Computed values

- MgCdZnO3 in P-3m1, +2% biaxial strain in the (11-20) plane: DFT (PBEsol) energy relative to the unstrained cell 6.574 meV/atom, mean in-plane stress, positive in tension 5.267 GPa
- CaClF in F$\bar{4}$3m: HSE06@PBE computed band gap 8.2 eV
- GeO$_{6}$Si$_{2}$ in C2, uniaxially strained by +2.4% along [100]: DFT (PBE) energy relative to the unstrained cell 1.407 meV/atom, uniaxial stress, positive in tension 1.553 GPa
- Ag$_{3}$Co in Pmmm: DFT (PBEsol) density of states within about 0.2 eV of the Fermi level 1.019 states/eV per atom, spin polarisation near the Fermi level -71.24 %, largest spin moment on one atom 1.704 μB
- ordered W$_{0.25}$Mo$_{0.75}$S$_{2}$ in P$\bar{6}$m2, (0001) plane strained biaxially by -1.6%: GFN1-xTB (tight binding) (remark: doubtful: it relaxed to a cell whose proportions differ from the given one's by over 8%) energy relative to the unstrained cell 5.721 meV/atom, mean in-plane stress, positive in tension -3.385 GPa
- chalcopyrite As$_{2}$MgSi in I$\bar{4}$2d: DFT (PBEsol) (remark: doubtful) static dielectric constant 13
- MgO$_{3}$Zn$_{2}$ in Cm, (001) plane strained biaxially by +0.75%: PET-OMAD-S (machine-learned potential) volume 12 Å³ per atom
- CaMg14Nb in P-6m2, -0.8% biaxial strain in the (0001) plane: DFT (PBEsol) lattice constant a 6.367 Å, lattice constant c 10.21 Å, density 2.193 g/cm³, mean distance to the nearest neighbour 3.053 Å, shortest distance from Ca to its first shell of neighbours 3.184 Å, longest distance from Ca to its first shell of neighbours 3.243 Å
- Hf$_{2}$O$_{6}$Sn in I4/mmm, under 4 GPa: DFT (PBEsol) electron effective mass 0.31 electron masses
- Ni2CuZn3 in P4/mmm, +1% biaxial strain in the (110) plane: DFT (PBEsol) strain normal to the (110) plane -1.075 %
- ordered Hf$_{0.75}$Zr$_{0.25}$O$_{2}$ in P$\bar{4}$m2: DFT (PBE) volume 11 Å³ per atom
- rhombohedral Ba$_{2}$BiO$_{6}$Ta, (0001) biaxial strain, ε$_{∥}$ = -3%, ε$_{⊥}$ = 0: DFT (PBE) (remark: doubtful) energy relative to the unstrained cell 30.68 meV/atom
- Cs$_{2}$GeI$_{6}$ in Fm$\bar{3}$m: DFT (PBEsol) (remark: without LO-TO splitting) highest zone-center phonon 163 cm⁻¹
- Se$_{2}$Ti, 2D slab: DFT-LDA density of states within about 0.2 eV of the Fermi level 0.292 states/eV per atom, mean in-plane Young's modulus of the sheet 64.31 N/m
- PtSe$_{6}$Sn$_{2}$ in P$\bar{3}$m1, uniaxially strained by +1.2% along [11$\bar{2}$0]: PBE+D3(BJ) mean transverse strain -0.514 %
- AsF$_{6}$Na in Fm$\bar{3}$m: rev-vdW-DF2 computed smallest direct gap 4.544 eV